Computed values

We ran r²SCAN+rVV10 on Na2MgSnTe4 (Pc) and found that its volume per atom is 32 Å³/atom.